First-principles data

Formula; Space group; System; Functional; Remark; Result; measured
Nb4Co; Ibam; -; MACE-MPA-0 (machine-learned potential); -; volume per atom 16.9 Å^3/atom; -
C10H6Cl2N2S2; P-1; at 2 GPa; PBEsol+D3(BJ); -; calculated lowest direct bandgap 2.419 eV; -
tetragonal K5AgO2Se; P4/mmm; +2% uniaxial strain along [001]; HISS; -; "calculated lowest direct bandgap 3.347 eV; harmonic mean of the directional hole effective masses 1.611 m₀"; -
Ni2Au3CuSn6; P-31c; at 12 GPa; PET-MAD-S 1.6 (machine-learned potential); -; volume per atom 18.0 Å^3/atom; -
triclinic C6H14Fe2N4O4Se2; P-1; -; rVV10; -; volume per atom 11.1 Å^3/atom; -
tetragonal Rb2CdGeO4; I-4; -; LDA; doubtful; harmonic mean of the directional hole effective masses 3.772 m₀; -
hexagonal NbIr2; P6/mmm; -; PBEsol; -; heat of formation -0.30 eV/atom; -
trigonal ZnS; P3m1; -2.4% biaxial strain in the (11-20) plane; HSE06; -; "calculated lowest direct bandgap 3.434 eV; harmonic mean of the directional hole effective masses 0.432 m₀"; "unstrained ZnS (wurtzite, P63mc): hole mass = 0.6 m_e; unstrained ZnS (zincblende, F-43m): band gap = 3.8 eV (direct)"
cubic ScPt2Cd; Fm-3m; -; WC; -; "electronic density of states near the Fermi level (within about 0.2 eV) 0.481 states/eV per atom; mean carrier speed at the Fermi energy 7.395 10⁵ m/s"; -
MoW6; C2/m; -; WC; -; volume per atom 15.8 Å^3/atom; -
β-oxygen (O); -; +2% biaxial strain in the (0001) plane, other dimensions held; r²SCAN+D3(BJ); -; "maximum local spin moment 0.661 Bohr magnetons; energy relative to the unstrained structure 0.358 meV per atom; average in-plane stress (tensile positive) 0.145 GPa"; -
TlAlPAs; Cm; -; r2SCAN; -; heat of formation -0.26 eV/atom; -
InTlF6; R-3; -; PBEsol; -; average electron effective mass 0.53 m₀; -
rhombohedral RuGaO3; R-3; -; PBEsol; -; volume per atom 10.2 Å^3/atom; -
Ti2Mn3Au; P63/mmc; -; MACE-MPA-0 (machine-learned potential); -; volume per atom 14.2 Å^3/atom; -
GeSi4C5; P3m1; -; PBEsol; without LO-TO splitting; highest phonon wavenumber at q = 0 (without LO–TO splitting) 913 cm⁻¹; -
PBr2; P-1; -; PET-OMAD-S+D3(BJ) (machine-learned potential); -; heat of formation -0.50 eV/atom; -
cubic ScNbCo4; F-43m; -; MACE-MPA-0 (machine-learned potential); -; volume per atom 13.2 Å^3/atom; -
VFeCoAu; Pmmm; -; PBEsol; doubtful; "νH 0.243; isotropic aggregate VP 5.509 km s⁻¹; transverse sound velocity vt of the polycrystalline aggregate 3.209 km s⁻¹; Debye temperature from elastic constants 456.9 K"; -
monoclinic Ag4PtCu3; C2/m; -; SG4; doubtful: it includes the strain energy of another functional's geometry; heat of formation 0.07 eV/atom; -
tetragonal PbTiO3; P4mm; +0.75% shear strain between [110] and [001]; HSE06; doubtful; average electron effective mass 1.02 m₀; -
monoclinic BaGe3Te4; Pm; +0.75% biaxial strain in the (100) plane; GLLB-SC; -; average electron effective mass 0.33 m₀; -
rhombohedral TiPt2Al4; R-3m; -1.5% biaxial strain in the (11-20) plane; PBEsol; -; net spin moment 0.09 μB/atom; -
monoclinic Zr2ReTe6; C2/m; -; mBEEF; doubtful; net spin moment 0.16 μB/atom; -